Calculated properties

With GGA-PBE, we obtain for the (11-20) surface of trigonal Al2CuNiPt (P3m1, trigonal) (film 8.1 angstroms in thickness) (remark: doubtful: it includes the strain energy of another functional's geometry) a surface energy of 1.59 J/m2. With GGA-PBEsol, we obtain for the (110) surface of cubic AlOs2Ta (Fm-3m, cubic) (film 6.5 angstroms in thickness) a surface energy of 3.11 J/m2. With GGA-PBEsol, we obtain for the (11-20) surface of trigonal BeS3Zn2 (P3m1, trigonal) (film 3.7 angstroms in thickness) a surface energy of 0.42 J/m2. With GGA-PBEsol, we obtain for the (010) surface of In2AlAs3 (Imm2) (6.3 Å film) a surface energy of 0.63 J/m2. With revPBE, we obtain for the (110) surface of cubic Fe (iron) (Fm-3m, cubic) (film 3.6 angstroms in thickness) (remark: doubtful: it includes the strain energy of another functional's geometry) a surface energy of 2.94 J/m2. As measured, Fe (phase not stated) has a mean surface energy of 2.1 J/m² (generally measured just below melting point). Calculations on the (100) surface of BCT-zinc(II) oxide (film 8.3 angstroms in thickness) with PBEsol+D3(BJ) yield a surface energy of 1.17 J/m2. Calculations on the (001) surface of orthorhombic AuIn4 (Ccce, orthorhombic) (film 12.8 angstroms in thickness) with RPBE (remark: doubtful: it includes the strain energy of another functional's geometry) yield a surface energy of 0.39 J/m2. With GGA-PBE, we obtain for the (110) surface of FeCo2Pt (Pmmm) (8.4 Å film) (remark: doubtful: it includes the strain energy of another functional's geometry) a surface energy of 2.05 J/m2. Calculations on the (110) surface of tetragonal Al2NbRuTi (I4mm, tetragonal) (film 4.3 angstroms in thickness) with GGA-PBEsol yield a surface energy of 1.87 J/m2. With GGA-PBEsol, we obtain for the (100) surface of orthorhombic GaInSb2 (Pmn2_1, orthorhombic) (film 8.8 angstroms in thickness) (remark: doubtful: it includes the strain energy of another functional's geometry) a surface energy of 0.41 J/m2. With LDA, we obtain for the (11-20) surface of hexagonal CGe2Pb (P-6m2, hexagonal) (film 7.9 angstroms in thickness) (remark: doubtful: it includes the strain energy of another functional's geometry) a surface energy of 0.76 J/m2. Calculations on the (11-20) surface of rhombohedral Mg3O4Zn (R-3m, rhombohedral) (film 7.6 angstroms in thickness) with PET-OMat-S (machine-learned potential) yield a surface energy of 1.95 J/m2. Calculations on the (010) surface of orthorhombic Au2O3 (digold trioxide) (Fdd2, orthorhombic) (film 9.6 angstroms in thickness) with SevenNet-0 (machine-learned potential) yield a surface energy of 0.69 J/m2. Calculations on the (11-20) surface of hexagonal lithium peroxide (film 6.3 angstroms in thickness) with GGA-PBE yield a surface energy of 0.79 J/m2. With GGA-PBE, we obtain for the (100) surface of orthorhombic Ba3Bi2Sr (Immm, orthorhombic) (film 10.6 angstroms in thickness) a surface energy of 0.33 J/m2. With LDA, we obtain for the (11-20) surface of trigonal Cd3Se2Te (P3m1, trigonal) (film 9.0 angstroms in thickness) (remark: doubtful: it includes the strain energy of another functional's geometry) a surface energy of 0.35 J/m2.